Calculated properties

Calculations on the band of the O-H stretch of hydrogen-bonded OH bonded to Si (one mode per cell) at the reacting site after the step O-MoCl3(OH)* + H2O → O-MoCl2(OH)2* + HCl (earlier: MoCl5 binds at O-H and loses Cl as HCl, then H2O replaces the grafted group's Cl with OH, releasing HCl) on SiO2(101) (α-cristobalite, 4.9 single silanols/nm²) (slab model with a cell area of 1.6 nm²) with rev-vdW-DF2 (remark: not checked against measurements; the product may have lower forms) yield an out-of-plane IR intensity per cell of 170 km/mol.